DFT results

Al3CuFe2 (P4/mmm), uniaxial [110] strain of -0.75% / TM / magnetic moment per atom: 0.03 Bohr magnetons per atom
AsGaSSi (P3m1) / LDA / harmonic average of the effective mass of holes over crystal directions: 0.271 mₑ
GaRh7 (Fm-3m), uniaxial [001] strain of +0.8% / PBEsol / lowest zone-center optical phonon frequency (negative if imaginary): 114.1 cm⁻¹
CuIrPt2 (Pmmm) / HSE06 / enthalpy of formation: -0.01 eV per atom
Br3CaI3In2Pb (P1) / DD-r²SCANH / calculated E_g: 4.20 eV
WC-type TeZr, uniaxial [11-20] strain of -1.5% / WC / density of states N(E) averaged over approximately E_F ± 0.2 eV: 0.160 states/eV per atom / mean Fermi speed: 2.483 10⁵ m/s / strain energy: 1.768 meV per atom / stress along the uniaxial loading direction (positive for tension): -1.635 GPa
AlB2-type B2Zr / RPA@r²SCAN / enthalpy of formation: -1.06 eV per atom [experiment: formation enthalpy -76 kcal/mol]
Bi2O2S (Pnnm) / BEEF-vdW / calculated direct band gap: 1.225 eV
AgPt (P-6m2) / TPSS / enthalpy of formation: -0.04 eV per atom
BrCuK2 (Cmcm) / SG4 / lowest zone-center optical phonon frequency (negative if imaginary): 28.62 cm⁻¹
ordered Ge0.5Si0.5O2 (Cmmm) / rMS-RPBEl / enthalpy of formation: -1.96 eV per atom
Mg2La2Pd (I4/mmm) / SCAN (remark: doubtful: it includes the strain energy of another functional's geometry) / enthalpy of formation: -0.38 eV per atom